Calculated properties

monoclinic HfO2 (space group P21/c), interstitial Ti, charge -1, spin 1/2, about C1 symmetry, nucleus: O with 4 Hf at 2.10 to 2.25 Å, 3.24 Å from the atom with the most spin by r2SCAN on HSE06 geometries -> C<sub>Q</sub>(¹⁷O) -0.93 MHz, spin density integrated over the atom's Voronoi cell 0.050 electrons
α-quartz silica, magnesium–phosphorus defect pair (Mg<sub>Si</sub>–P<sub>Si</sub>), charge 0, spin 1/2, about C1 symmetry, nucleus: O with 1 Si at 1.58 Å and 1 Mg at 1.86 Å, 2.81 Å from the atom with the most spin by r2SCAN on HSE06 geometries (remark: HSE06, which gave the structure, may spread the hole too far) -> C<sub>Q</sub>(¹⁷O) 3.12 MHz, spin density integrated over the atom's Voronoi cell 0.196 electrons
alpha-aluminum oxide (space group R-3c, #167), silicon substituting for aluminum (Si<sub>Al</sub>), charge 0, spin 1/2, about C3 symmetry, nucleus: O with 1 Si at 1.73 Å and 3 Al at 1.88 to 2.10 Å, 1.73 Å from the atom with the most spin, mean of 3 alike by DD-PBE0 on HSE06 geometries (remark: this charge is never the stable one; the sign means little, as η is near 1) -> C<sub>Q</sub>(¹⁷O) -3.03 MHz